DFT results

With LAK, we obtain for rhombohedral zinc indium selenide [#160] (remark: doubtful: it includes the strain energy of another functional's geometry) a formation energy of -0.7 eV/atom.

Calculations on In7N2P5 [I-4m2] with WC (remark: doubtful: it includes the strain energy of another functional's geometry) yield a formation energy of -0.1 eV/atom.

With PBEsol, we obtain for hexagonal Al5C3N [#186] a formation energy of -0.4 eV/atom.

With LDA, we obtain for Pb2SSe [Pmn21] (remark: doubtful: it includes the strain energy of another functional's geometry) a formation energy of -0.5 eV/atom.

Calculations on rhombohedral In2PbO4 [#166] with SCAN+rVV10 (remark: doubtful: it includes the strain energy of another functional's geometry) yield a formation energy of -1.5 eV/atom.

With MACE-MPA-0 (machine-learned potential), we obtain for AlGaB4 [Immm] a formation energy of 0.2 eV/atom.

With HSE06+D3(BJ), we obtain for monoclinic Ag2N2C2SO [#6] (remark: doubtful: it includes the strain energy of another functional's geometry) a formation energy of 0.1 eV/atom.

Calculations on ZrVCu2Sn4 [P4mm] with r2SCAN yield a formation energy of -0.1 eV/atom.

Calculations on InAgTeSe [P2/m] with PET-MAD-S 1.6 (machine-learned potential) yield a formation energy of -0.3 eV/atom.

Calculations on cubic CoVSi [#216] with r²SCAN+rVV10 yield a formation energy of -0.5 eV/atom.

With r2SCAN, we obtain for orthorhombic La4SiSbSe2 [#74] a formation energy of -1.7 eV/atom.

Calculations on tetragonal In5Pt2Zr [#139] with PBEsol yield a formation energy of -0.4 eV/atom.